Simulation summary

formula; space group; case; functional; remark; result; expt.
MoTa₃Si₂; #42; -; r2SCAN; -; electronic density of states near the Fermi level (within about 0.2 eV) 0.727 states/eV per atom; -
ordered RhIn₀.₂Al₀.₈; #123; (101) slab, 8.7 Å thin film; r2SCAN; -; electronic density of states near the Fermi level (within about 0.2 eV) 0.373 states/eV per atom; -
Fe5AlSi4; P4/mmm; -; PBEsol; -; "electronic density of states near the Fermi level (within about 0.2 eV) 0.356 states/eV per atom; Voigt–Reuss–Hill shear modulus 142.8 GPa; VRH Young's modulus 358.3 GPa; elastic constant C11 457.8 GPa; elastic constant C12 140.1 GPa; elastic constant C13 138.1 GPa"; -
Al₃Ag; #129; (100) slab, 7.2 Å thin film; HSE06; doubtful; electronic density of states near the Fermi level (within about 0.2 eV) 0.337 states/eV per atom; -
ZnSc₄; #139; -; HSE06; -; electronic density of states near the Fermi level (within about 0.2 eV) 0.842 states/eV per atom; -
Ta2WN3; P-6m2; (11-20) surface, 4.4 Å film; PBEsol; -; electronic density of states near the Fermi level (within about 0.2 eV) 0.896 states/eV per atom; -
Al₂Sr₃Si₂; #71; (010) slab, 7.1 Å thin film; HSEsol; -; electronic density of states near the Fermi level (within about 0.2 eV) 0.468 states/eV per atom; -
ScNbGe; P4/nmm; (001) surface, 14.8 Å film; r2SCAN; -; electronic density of states near the Fermi level (within about 0.2 eV) 0.868 states/eV per atom; -
Zn₃NiPt; #15; -; LDA; -; electronic density of states near the Fermi level (within about 0.2 eV) 0.299 states/eV per atom; -
Ba2Mg2ScBi4; C2/m; (001) surface, 7.2 Å film; r2SCAN; doubtful; electronic density of states near the Fermi level (within about 0.2 eV) 0.483 states/eV per atom; -
FeMnAs; #189; -; HISS; -; "electronic density of states near the Fermi level (within about 0.2 eV) 0.243 states/eV per atom; spin polarization ratio near the Fermi energy 31.54 %; maximum site-projected spin moment 3.980 μB"; FeMnAs (Cu2Sb type, P4/nmm): ordered moment 3.6 μB (for Mn, M(II) site, mainly Mn)
Pd₈Fe₂Sb; #12; (001) slab, 11.8 Å thin film; PBEsol; -; "electronic density of states near the Fermi level (within about 0.2 eV) 0.713 states/eV per atom; spin polarization ratio near the Fermi energy -45.17 %; maximum site-projected spin moment 3.362 μB"; -
GaCoRhFe; #216; (110) slab, 8.2 Å thin film; optPBE-vdW; -; "electronic density of states near the Fermi level (within about 0.2 eV) 0.632 states/eV per atom; spin polarization ratio near the Fermi energy -26.06 %; maximum site-projected spin moment 2.953 μB"; -
Cu₅Sc₆Mg; #65; (010) slab, 6.9 Å thin film; HSE06; doubtful; electronic density of states near the Fermi level (within about 0.2 eV) 0.623 states/eV per atom; -
InRuMg₂; #194; (0001) slab, 12.5 Å thin film; rMS-RPBEl; -; electronic density of states near the Fermi level (within about 0.2 eV) 0.710 states/eV per atom; -
Mg3TiNi4; P4/mmm; (110) surface, 8.4 Å film; PBEsol; -; electronic density of states near the Fermi level (within about 0.2 eV) 0.653 states/eV per atom; -
Zr4RuRh; P4/mmm; (101) surface, 9.4 Å film; r2SCAN; -; electronic density of states near the Fermi level (within about 0.2 eV) 0.798 states/eV per atom; -
AlGa₂Ca₄; #166; (101̄1) slab, 13.1 Å thin film; LDA; -; electronic density of states near the Fermi level (within about 0.2 eV) 0.950 states/eV per atom; -
GaRhLa; #129; (100) slab, 10.7 Å thin film; WC; -; electronic density of states near the Fermi level (within about 0.2 eV) 0.859 states/eV per atom; -
L12 FeNi₃; #221; (311) slab, 4.2 Å thin film; PBEsol; -; "electronic density of states near the Fermi level (within about 0.2 eV) 1.051 states/eV per atom; spin polarization ratio near the Fermi energy -68.85 %; maximum site-projected spin moment 3.005 μB"; -
Cd4S3Se; C2/m; (010) surface, 9.6 Å film; r2SCAN; -; electronic density of states near the Fermi level (within about 0.2 eV) 0.091 states/eV per atom; -
CrB-type YGe; -; -; r2SCAN; -; "electronic density of states near the Fermi level (within about 0.2 eV) 0.453 states/eV per atom; ⟨v_F⟩ 5.130 10⁵ m/s"; -
In₂Cu₃; #164; (0001) slab, 10.8 Å thin film; PBEsol; doubtful; electronic density of states near the Fermi level (within about 0.2 eV) 0.452 states/eV per atom; -
NiRhMg₄; #123; (110) slab, 6.6 Å thin film; TM; doubtful; electronic density of states near the Fermi level (within about 0.2 eV) 0.625 states/eV per atom; -